First-principles data

With r²SCAN with HSE06 band edges, we obtain for a crystalline Au3W electrode on amorphous ZrO2, interfacial oxygen 2 nm⁻² (remark: a learned potential made the glass; doubtful) a hole barrier of 3.062 eV.

Calculations on polar orthorhombic hafnia-structured ZrO2(210) with a Rh(001) overlayer with r²SCAN+rVV10 yield a spacing of 1.64 Å.

Calculations on amorphous Zr0.9Ta0.1O2.05 on GaN with r²SCAN (remark: a learned potential made the glass) yield an insulator density of 5.495 g/cm³ and an insulator's optical permittivity of 4.392.

Calculations on I-42d CuGaSe2(101) on R-3m Th3N4(0001) with r²SCAN+rVV10 yield a work of separation of 0.95 J/m², a shortest distance across of 1.87 Å and an interface dipole of 0.79 eV.

Calculations on tetragonal ZnGeP2(100) with a cubic TmAu(100) overlayer with r²SCAN+rVV10 with HSE06 band edges (remark: this method failed a lab check: a barrier's change between two metals on one substrate; 4f levels left out) yield an electron barrier of 1.02 eV and a hole barrier of 0.85 eV.

Calculations on Pt2Ga3 on CdS(000-1) with r²SCAN with HSE06 band edges (remark: this method failed its lab check) yield an electron barrier of -0.14 eV and a hole barrier of 2.30 eV.

Calculations on monoclinic ScTaO4(11-1) on monoclinic BiO2(11-1) with r²SCAN+rVV10 yield a work of separation of 0.79 J/m², a shortest distance across of 1.93 Å and an interface dipole of 0.84 eV.

With r²SCAN+rVV10 with HSE06 band edges, we obtain for CdF2(110) with a Pt(111) overlayer an electron barrier of 1.77 eV.